Computed values

Q: What does DFT-r2SCAN give for Sb substituting for Se (next to 6 Ge) in Sn2Ge5Se2Te5 (Cm) (1 in 6) (remark: doubtful)?
A: The substitution energy is 0.98 eV.

Q: What does r²SCAN+D3(BJ) give for I substituting for S (6-fold site) in BaHfS3 (Cmmm) (1 in 18)?
A: The substitution energy is 1.53 eV.

Task: estimate the r²SCAN+D3(BJ)-ATM result for Pd substituting for Ru in RuAl5 (I4/mcm) (1 in 8).
Answer: substitution energy -0.17 eV

Task: estimate the DFT-PBEsol result for a silver-on-iridium substitution (AgIr) in Ir2Ni8Zn (C2/m) (1 in every 6 substituted).
Answer: substitution energy 1.11 eV

Q: What does DFT-r2SCAN give for Zr substituting for Hf in ScHfRuCo (P4mm) (1 in 8)?
A: The substitution energy is 0.22 eV.

Q: What does PET-OMat-S (machine-learned potential) give for a lead-on-indium substitution (PbIn) in HInO2 (P2_13) (1 in every 8 substituted)?
A: The substitution energy is 2.01 eV.

Q: What does DFT-r2SCAN give for a lead-on-aluminum substitution (PbAl) (site 1 of 3) in Hf2CoAl8 (Cmmm) (1 in every 24 substituted)?
A: The substitution energy is 2.01 eV.

Task: estimate the vdW-DF-cx result for a scandium-on-lead substitution (ScPb) in pyrite-type lead(IV) oxide (Pa-3) (1 in every 8 substituted) (remark: doubtful: it includes the strain energy of another functional's geometry).
Answer: substitution energy -5.66 eV

Q: What does DFT-r2SCAN give for a zinc-on-silver substitution (ZnAg) in a sheet of Ag2TcBr6 (1 in every 8 substituted)?
A: The substitution energy is -1.48 eV.

Q: What does DFT-PBEsol give for a lithium-on-aluminum substitution (LiAl) (next to 6 Al and 8 Ru) in Ru2Al3 (I4/mmm) (1 in every 15 substituted)?
A: The substitution energy is 2.19 eV.

Task: estimate the DFT-r2SCAN result for a tantalum-on-zirconium substitution (TaZr) (site 2 of 2) in hexagonal ZrPt3 (1 in every 8 substituted).
Answer: substitution energy 1.86 eV

Task: estimate the DFT-HSE06 result for a cadmium-on-zinc substitution (CdZn) (12-fold site) in Sc2Cu2Zn3 (C2/m) (1 in every 12 substituted).
Answer: substitution energy 0.33 eV

Q: What does DFT-r2SCAN give for a sulfur-on-phosphorus substitution (SP) in Ti4P3 (I-43d) (1 in every 12 substituted)?
A: The substitution energy is -0.03 eV.

Q: What does PET-OMat-S (machine-learned potential) give for a scandium-on-zirconium substitution (ScZr) in ordered Hf0.5Zr0.5Ir2Zn (P4/mmm) (1 in every 4 substituted)?
A: The substitution energy is -0.01 eV.

Q: What does AM05 give for a silver-on-molybdenum substitution (AgMo) in cubic BaMoO3 (1 in every 8 substituted) (remark: doubtful: it includes the strain energy of another functional's geometry)?
A: The substitution energy is 4.34 eV.

Q: What does GAM give for a zirconium-on-gallium substitution (ZrGa) in cubic spinel zinc gallate (1 in every 8 substituted)?
A: The substitution energy is -1.16 eV.

Task: estimate the optB88-vdW result for a zinc-on-gallium substitution (ZnGa) (site 3 of 4) in In3Ga4PAs6 (Cm) (1 in every 12 substituted) (remark: doubtful: it includes the strain energy of another functional's geometry).
Answer: substitution energy 0.54 eV

Task: estimate the PET-OMat-S (machine-learned potential) result for Cd substituting for Au in Au2Pd3Sn2 (C2/m) (1 in 8).
Answer: substitution energy -0.13 eV

Q: What does r²SCAN-L give for a strontium-on-calcium substitution (SrCa) in ilmenite-type calcium tin oxide (1 in every 6 substituted) (remark: doubtful: it includes the strain energy of another functional's geometry)?
A: The substitution energy is 0.43 eV.

Task: estimate the r²SCAN+D3(BJ)-ATM result for a germanium-on-indium substitution (GeIn) (site 3 of 3) in Ca2In8Ga (Cmmm) (1 in every 24 substituted).
Answer: substitution energy 0.47 eV

Task: estimate the DFT-HSE06 result for a mercury-on-aluminum substitution (HgAl) (site 1 of 4) in CuAl3 (R-3m) (1 in every 24 substituted).
Answer: substitution energy 0.62 eV

Q: What does OFR2 give for Sn substituting for In in MgAuIn (F-43m) (1 in 16) (remark: doubtful: it includes the strain energy of another functional's geometry)?
A: The substitution energy is -0.13 eV.

Task: estimate the MACE-MPA-0 (machine-learned potential) result for a mercury-on-copper substitution (HgCu) in Sr2CuZn2Sb3 (P6_3/mmc) (1 in every 6 substituted).
Answer: substitution energy 0.34 eV

Task: estimate the DFT-HSE06 result for a tin-on-magnesium substitution (SnMg) in MgYCu (C2/m) (1 in every 12 substituted).
Answer: substitution energy -1.11 eV